monoclinic hafnium(IV) oxide, (Al(Hf) + Al(Hf)) complex, overall spin moment 1 μB when the defect charge is +1, 0 μB when it is 0 by HSE06 + one-dimensional multiphonon theory (remark: the same atoms are lower as another defect; the host also self-traps holes; from an extrapolated curve; near or past the s-wave limit, so it only shows fast capture; such values missed their lab check badly, and real capture can be far faster) → direct nonradiative multiphonon hole capture cross section at T = 300 K, initial charge state 0 5.1e-15 cm², direct nonradiative multiphonon hole capture cross section at T = 150 K, initial charge state 0 5.9e-15 cm², nonradiative hole capture coefficient at 300 K, direct multiphonon emission, for a centre initially in charge state 0 3.3e-08 cm³/s, activation energy of the hole capture cross section near 300 K for charge state 0 -0.01 eV